hexagonal Sc6RuSe2 (space group P-62m, hexagonal) (at a pressure of 3 GPa) was studied in r²SCAN, where its lattice constant a equals 7.372 Å, its lattice constant c equals 3.717 Å, its density equals 5.019 g/cm³, its mean distance to the nearest neighbour equals 2.761 Å, its shortest distance from Ru to its first shell of neighbours equals 2.612 Å and its longest distance from Ru to its first shell of neighbours equals 2.612 Å.